First-principles data

4H-SiC, substitutional Zn on the Si site (Zn_{Si}), 4H polytype, charge -1, spin 1/2, on the hexagonal site of Si, about Cs symmetry, nucleus: C with 4 Si at 1.89 to 1.90 Å, 2.93 Å from the atom with the most spin, mean of 2 alike; HSE06; A_iso(¹³C): 11.2 MHz; anisotropic ¹³C HFC A_aniso (A∥ = A_iso + 2A_aniso): 6.04 MHz; Voronoi spin population of the atom: 0.053 electrons; integrated s spin density inside the atomic PAW sphere: 0.003 electrons; integrated p spin density inside the atomic PAW sphere: 0.033 electrons
cubic diamond (C), vacancy (V_{C}), charge -1, spin 3/2, about Td symmetry, nucleus: C with 4 C at 1.54 to 1.55 Å, 2.44 Å from the atom with the most spin, mean of 12 alike; DD-PBE0 on HSE06 geometries; A_iso(¹³C): 10.4 MHz; anisotropic ¹³C HFC A_aniso (A∥ = A_iso + 2A_aniso): 1.44 MHz; Voronoi spin population of the atom: 0.032 electrons